First-principles data

Crystal, Case, Functional, Result
indium monophosphide (InP), defect pair of hydrogen at an interstitial site and substitutional sulfur on the phosphorus site, r²SCAN, (2+/0) charge transition level above the VBM 0.54 eV
monoclinic gallium sesquioxide, defect pair of substitutional zinc on the gallium site and substitutional calcium on the gallium site, HSE06, (0/-) charge transition level above the VBM 0.98 eV; (0/-) charge transition level below the CBM 3.20 eV; (-/2-) charge transition level above the VBM 1.55 eV; (-/2-) charge transition level below the CBM 2.64 eV